Simulation summary

PBEsol predicts that randomly placed B atoms on N sites in Ta2N [P-3m1] (3.0 per 100 lattice sites, or 9% of the N sites) has a d_min(B–B) of 3.09 Å, a minimum interatomic distance r_min for B-N pairs of 3.07 Å, a minimum interatomic distance r_min for B-Ta pairs of 2.18 Å, a d_min(N–N) of 3.07 Å, a minimum interatomic distance r_min for N-Ta pairs of 2.14 Å and a d_min(Ta–Ta) of 2.90 Å.